First-principles data

## MoCrIr6 [P4/mmm]
MACE-MPA-0 (machine-learned potential) results
V/N: 14.4 Å³ per atom